Simulation summary

At the HSE06 level, a (11$\bar{2}$0) slab of BaMoF$_6$ (R$\bar{3}$) (15.9 Å thin film) shows a magnetic moment of 0.25 μB per atom.
At the r2SCAN level, neutral H at an interstitial site in Ge$_9$C (Cm) (30-atom simulation cell, Ge-rich chemical potentials) shows a formation energy of -0.68 eV.
According to PBEsol, a 2D sheet of CaMgP$_2$Se$_6$ has an ionization energy of 6.18 eV.
According to HSE06, a (101) slab of Ca$_3$W$_2$N$_6$ (I4/mmm) (3.8 Å thin film) (remark: doubtful: it includes the strain energy of another functional's geometry) has a surface energy of 0.88 J/m².
According to PBEsol, a neutral Ta-on-Co antisite (next to 2 Co, 2 Ir, 6 Ru and 2 Ta) in TaRu3IrCo3 (P-4m2) (32-atom cell) has a density of states within about 0.4 eV of the Fermi level of 1.148 states/eV per atom.
According to mBEEF, a Nb-for-Pd substitution in Pd$_2$In$_3$ (P$\bar{3}$m1) (1 in every 12 substituted) has a density of states within about 0.4 eV of the Fermi level of 0.358 states/eV per atom.
At the r2SCAN level, a (001) slab of Rh$_4$Pt (I4/m) (7.6 Å thin film) shows a density of states within about 0.2 eV of the Fermi level of 1.767 states/eV per atom.
According to HSE06, KRhSe$_2$ (C2/m) has a computed band gap of 1.81 eV.
At the PBEsol level, ZrMnZn$_4$ (F$\bar{4}$3m) shows a longitudinal speed of sound in a polycrystal of 5.334 km/s, a transverse speed of sound in a polycrystal of 3.094 km/s and an elastic Debye temperature of 421.7 K.
At the HSE06 level, the (11-20) surface of Ti2GaC (R-3m) (4.6 Å film) shows a computed band gap of 0.00 eV.
According to HSE06, the (100) surface of Mg2Y2Cu (Ibam) (12.7 Å film) has a work function of 2.83 eV.
According to PBEsol, a (100) slab of Ta$_8$Pd (I4/mmm) (19.3 Å thin film) has a density of states within about 0.2 eV of the Fermi level of 0.926 states/eV per atom.
At the HSE06 level, Ca$_5$Ga$_3$ (Fmmm) (remark: doubtful: the average over energy may be far from the value at the Fermi level itself, and can even change the other way) shows a density of states within about 0.4 eV of the Fermi level of 0.552 states/eV per atom.
According to PBEsol, NbPt$_3$Al$_2$ (P4/mmm) has a computed band gap of 0.00 eV.
At the r2SCAN level, a (110) slab of SrScAgSSe$_2$ (Cmcm) (11.5 Å thin film) shows a surface energy of 0.62 J/m².
At the TM level, Ta$_3$ZnC$_2$ (P6$_3$/mmc) shows a density of states within about 0.4 eV of the Fermi level of 0.388 states/eV per atom.
At the HISS level, a (11$\bar{2}$0) slab of SrHOI (P6$_3$mc) (10.5 Å thin film) shows an ionization energy of 6.73 eV.
According to r²SCAN-L, PdIn (P2$_1$3) (remark: doubtful) has a density of states within about 0.2 eV of the Fermi level of 0.286 states/eV per atom.
At the v2-sregTM level, a (10$\bar{1}$0) slab of Mg$_3$Y$_3$AuCu$_2$ (P$\bar{6}$2m) (12.8 Å thin film) shows a density of states within about 0.2 eV of the Fermi level of 0.925 states/eV per atom.
At the LDA level, neutral Ga on the Al site (site 4 of 4) in Ga$_4$Al$_4$AsSb$_7$ (P1) (32 atoms per supercell, pure elements as reference) (remark: doubtful: it includes the strain energy of another functional's geometry) shows a formation energy of 0.12 eV.
At the SevenNet-0 (machine-learned potential) level, Si substituting for Ge in Mn2FeGeN (I4/mcm) (1 in 8) shows a substitution energy of -1.00 eV.
At the r2SCAN level, a Zr-for-In substitution in InS (Pnnm) (1 in every 16 substituted) (remark: doubtful) shows a substitution energy of -0.68 eV.
At the r2SCAN level, a slab model of the (010) surface of Hf$_2$Co$_2$Zn (~10 Å thick, indexed on the ordered crystal's axes, outermost Co replaced by Cu) shows a density of states within about 0.2 eV of the Fermi level of 0.827 states/eV per atom.
According to r2SCAN, a slab model of the (100) surface of V$_3$Mo (film thickness ~9 Å, {100}-oriented with respect to the parent cubic axes, Cr in place of the outermost V) (remark: doubtful) has a magnetic moment of 0.63 μB per atom.